Calculated properties

compound	symmetry	case	theory	remark	result
α-Al2O3	R-3c	interstitial Ag, net spin 2 μB at charge +3 and 1 μB at charge +2	HISS	the same atoms are lower as another defect; this method missed its lab check	(2+/3+) charge transition level above the VBM 1.46 eV; (2+/3+) charge transition level below the CBM 7.98 eV
orthorhombic lead zirconium oxide	-	zirconium-site germanium	r2SCAN with HSE06 band edges	the host's gap is unsure	(2-/0) charge transition level above the VBM 3.26 eV; (2-/0) charge transition level below the CBM 0.60 eV
4H-carborundum	#186	carbon-site oxygen adjacent to a vacancy on the carbon sublattice, first defect on the hexagonal (h) and second on the cubic (k) C site, net magnetic moment 1 μB when the charge is +3 and 0 μB when it is +2	HISS	one charge is never the lowest (negative U); the pair isn't bound at some charges; this method missed its lab check	(2+/3+) charge transition level above the VBM 0.56 eV; (2+/3+) charge transition level below the CBM 3.12 eV
monoclinic HfO2	P21/c	Ca on Hf's site next to Nb on Hf's site, in its lowest form at each charge	DFT-HSE06	the pair may not be bound; not checked against measurements	(3-/2-) charge transition level above the VBM 5.05 eV; linear pressure coefficient of ε(-2/-3) − E_VBM 30 meV/GPa; pressure coefficient of the (-2/-3) transition level relative to the conduction band, as depth below the CBM -29 meV/GPa
InAl3P4	P-43m	Ag on In's site, an ordered alloy	DD-RSH-CAM	less sure for a partly filled d or f shell	(0/+) charge transition level above the VBM 0.34 eV; (0/+) charge transition level below the CBM 2.21 eV; (-/0) charge transition level above the VBM 0.84 eV; (-/0) charge transition level below the CBM 1.71 eV; (2-/-) charge transition level above the VBM 1.30 eV; (2-/-) charge transition level below the CBM 1.25 eV
ordered Mg0.5Zn0.5Se	#115	magnesium-site beryllium, atomically ordered alloy	DD-RSH-CAM	a charge may not be stable	(0/2+) charge transition level above the VBM 0.28 eV; (0/2+) charge transition level below the CBM 3.48 eV
GaAl3P4	P-43m	interstitial Ni, an ordered alloy	r2SCAN with HSE06 band edges	a lower state may be missing; less sure for a partly filled d or f shell	(0/+) charge transition level above the VBM 0.70 eV; (0/+) charge transition level below the CBM 1.61 eV
monoclinic ZrO2	P21/c	Mn on Zr's site, net spin 4 μB at charge +1 and 3 μB at charge 0	DD-r2SCAN	the spin is unsure; the host itself traps this carrier about as well	(0/+) charge transition level above the VBM 1.08 eV; (0/+) charge transition level below the CBM 4.93 eV
rhombohedral barium titanium oxide	-	oxygen-site nitrogen	G0W0@r2SCAN + r2SCAN relaxation energies	the host's gap is unsure; not converged with the cell's size; not checked against measurements	(3+/4+) charge transition level above the VBM 0.90 eV
zircon (ZrSiO4)	-	vacancy on the zirconium sublattice, total spin moment of 0 μB in the 0 charge state and 1 μB in the -1 charge state, with a metastable structure in the -1 charge state	DD-r2SCAN	one charge is never the lowest (negative U)	(-/0) charge transition level above the VBM 2.59 eV; (-/0) charge transition level below the CBM 5.09 eV
GaN (gallium(III) nitride)	-	gallium-site magnesium adjacent to gallium-site zinc, N↑ − N↓ equivalent to 2 μB at q = 0 and 1 μB at q = -1	DFT-HSE06	depends on the cell's size	(-/0) charge transition level above the VBM 0.21 eV; (-/0) charge transition level below the CBM 3.00 eV
ordered Hf0.5Zr0.5O2	#7	hafnium-site germanium, N↑ − N↓ equivalent to 1 μB at q = -1 and 0 μB at q = -2	DD-r2SCAN	one charge is never the lowest (negative U)	(2-/-) charge transition level above the VBM 4.10 eV; (2-/-) charge transition level below the CBM 2.23 eV
CdTe (cadmium(II) telluride)	-	cadmium-site tungsten	DFT-HSE06	spin-orbit coupling matters here, and is left out; less sure for a partly filled d or f shell	(+/2+) charge transition level above the VBM 0.72 eV; (+/2+) charge transition level below the CBM 0.86 eV
ZnInGaO4 (IGZO)	#160	zinc-site platinum	DD-RSH-CAM	spin-orbit coupling matters here, and is left out; less sure for a partly filled d or f shell; the host's gap may be too wide	(2+/3+) charge transition level above the VBM 1.08 eV
CH on Se's site in free-standing monolayer GaSe	-	-	DFT-HSE06	such values missed their lab check	(0/+) charge transition level above the VBM 0.38 eV; (0/+) charge transition level below the CBM 2.46 eV; (+1/0) charge transition level relative to the vacuum level -5.93 eV; (-/0) charge transition level above the VBM 0.71 eV; (-/0) charge transition level below the CBM 2.14 eV; (0/-1) charge transition level relative to the vacuum level -5.60 eV
monoclinic gallia	-	oxygen-site nitrogen adjacent to gallium-site tin, ground-state structure at each charge state q	DFT-HSE06	its two charges lie on unlike sites or axes; not checked against measurements	(0/+) charge transition level above the VBM 1.72 eV; linear pressure coefficient of ε(+1/0) − E_VBM 4 meV/GPa; pressure coefficient of the (+1/0) transition level relative to the conduction band, as depth below the CBM 43 meV/GPa
Hf on W's site beside O on Se's site in free-standing monolayer 2H-WSe2	-	-	dielectric-dependent range-separated hybrid r2SCAN	such values missed their lab check	(-/0) charge transition level above the VBM 0.98 eV; (-/0) charge transition level below the CBM 1.59 eV; (0/-1) charge transition level relative to the vacuum level -4.78 eV; (2-/-) charge transition level above the VBM 1.96 eV; (2-/-) charge transition level below the CBM 0.61 eV; (-1/-2) charge transition level relative to the vacuum level -3.80 eV
magnesium aluminum oxide spinel	-	aluminum-site palladium	r2SCAN with HSE06 band edges	less sure for a partly filled d or f shell; an unsure finite-size correction; the host's gap may be too narrow	(3-/2-) charge transition level above the VBM 6.42 eV; (3-/2-) charge transition level below the CBM 0.76 eV
Ta3N5	Cmcm	Ir on Ta's site, on the 8f site with 6 N neighbours at a mean 2.09 Å	r2SCAN with HSE06 band edges	spin-orbit coupling matters here, and is left out; less sure for a partly filled d or f shell; a charge may not be stable; an unsure finite-size correction	(5+/6+) charge transition level above the VBM 0.23 eV; (5+/6+) charge transition level below the CBM 2.04 eV
beta-yttrium trifluoride	-	fluorine-site bromine, Wyckoff 4c, local environment 3 × Y and 8 × F, avg. neighbor distance 2.63 Å	DD-RSH-CAM	the carriers may be the host's own; a charge may not be stable; the host's gap may be too wide	(4-/3-) charge transition level above the VBM 12.36 eV; (4-/3-) charge transition level below the CBM 1.16 eV
rutile stannic oxide	-	tin-site cadmium, ground-state structure at each charge state q	DFT-HSE06	not checked against measurements	(-/0) charge transition level above the VBM 0.94 eV; linear pressure coefficient of ε(0/-1) − E_VBM 19 meV/GPa; pressure coefficient of the (0/-1) transition level relative to the conduction band, as depth below the CBM 36 meV/GPa
B4C (tetraboron carbide)	#8	carbon-site chlorine, 2a site, CN = 4 (B), d_avg = 1.56 Å	DD-RSH-CAM	-	(2+/3+) charge transition level above the VBM 1.91 eV; (2+/3+) charge transition level below the CBM 2.11 eV
α-quartz silicon dioxide	#154	silicon-site magnesium adjacent to interstitial lithium, N↑ − N↓ equivalent to 2 μB at q = +1 and 1 μB at q = 0	HISS	the spin is unsure; this method missed its lab check	(0/+) charge transition level above the VBM 1.79 eV; (0/+) charge transition level below the CBM 7.18 eV
MgZn7Se8	F-43m	interstitial Cu, an ordered alloy	HSE06 + a hydrogenic model with r2SCAN's band mass	a lower state may be missing; less sure for a partly filled d or f shell; the host's gap may be too narrow; this method missed its lab check	(0/+) charge transition level above the VBM 2.47 eV; (0/+) charge transition level below the CBM 0.02 eV
hafnon (hafnium orthosilicate)	-	hafnium-site nickel, N↑ − N↓ equivalent to 2 μB at q = -2 and 1 μB at q = -3	DD-r2SCAN	-	(3-/2-) charge transition level above the VBM 7.87 eV; (3-/2-) charge transition level below the CBM 0.72 eV
Bi3SbTe6	#166	tellurium-site phosphorus, ordered alloy, 6c site with 3 Bi nearest neighbors at an average distance of 3.07 Å	DD-RSH-CAM + a hydrogenic model with r2SCAN's band mass	spin-orbit coupling matters here, and is left out; this method missed its lab check	(-/0) charge transition level above the VBM 0.00 eV; (-/0) charge transition level below the CBM 0.56 eV
zinc blende aluminium phosphide	-	aluminum-site strontium	DFT-HSE06	not checked against measurements	(-/0) charge transition level above the VBM 0.97 eV; (-/0) charge transition level below the CBM 1.32 eV
macedonite (lead titanium oxide)	-	interstitial lithium	HSE06 + a hydrogenic model with r2SCAN's band mass	a lower state may be missing; the host's gap is unsure; this method missed its lab check	(0/+) charge transition level above the VBM 3.10 eV; (0/+) charge transition level below the CBM 0.01 eV
Si (elemental silicon)	-	substitutional antimony atom adjacent to interstitial silicon, total spin moment of 0 μB in the +1 charge state and 1 μB in the 0 charge state, with a metastable structure in the +1 charge state	DFT-r2SCAN	it has rearranged away from the named sites; one charge would lose its carrier to a band; this method missed its lab check	(0/+) charge transition level above the VBM -0.04 eV; (0/+) charge transition level below the CBM 0.81 eV
Ni atom inserted into amorphous GeSe	-	most stable site in each amorphous cell, cell-averaged	HSE06 on r2SCAN geometries	not checked against measurements; a learned potential made the glass; charge or spin leaves the guest in some cells	(+/2+) charge transition level above the VBM 0.30 eV; (0/+) charge transition level above the VBM 0.56 eV
Re substituting for Sn in free-standing monolayer 1T-SnS2	-	-	r2SCAN+rVV10	such values missed their lab check	(+/2+) charge transition level above the VBM -0.42 eV; (+/2+) charge transition level below the CBM 2.37 eV; (+2/+1) charge transition level relative to the vacuum level -7.53 eV; (0/+) charge transition level above the VBM 0.20 eV; (0/+) charge transition level below the CBM 1.75 eV; (+1/0) charge transition level relative to the vacuum level -6.91 eV
rhombohedral perovskite lanthanum aluminum oxide	-	lanthanum-site niobium	DD-RSH-CAM	less sure for a partly filled d or f shell; r2SCAN misplaces the host's 4f levels; the host's gap may be too wide	(+/2+) charge transition level above the VBM 3.28 eV; (+/2+) charge transition level below the CBM 3.14 eV; (0/+) charge transition level above the VBM 3.99 eV; (0/+) charge transition level below the CBM 2.43 eV; (-/0) charge transition level above the VBM 5.74 eV; (-/0) charge transition level below the CBM 0.67 eV